DFT results

## α-cristobalite SiO2(101) with a single-silanol density of 4.9 nm⁻², reaction O-H* + SiH2I2 → O-SiHI2* + H2 (first ligand exchange), 1.63 nm² cell
r²SCAN+rVV10 results
remark: not checked against measurements
adsorption energy before reaction (negative if bound): -0.53 eV
reaction energy (from the separated reactants to the separated products): -1.25 eV
reaction energy (from the separated reactants to the adsorbed products, before desorption): -1.30 eV
desorption energy of the gaseous product: 0.05 eV

## H-covered Si(001)-2×1 with rebonded SB steps, reaction SiCl2(g) + H* → SiHCl2* (insertion in a surface bond) at a surface Si atom that is rebonded to a step, 4.73 nm² cell
RPBE//r²SCAN+rVV10 results
remark: not checked against measurements
adsorption energy before reaction (negative if bound): 0.20 eV
reaction energy (from the separated reactants to the product): -1.21 eV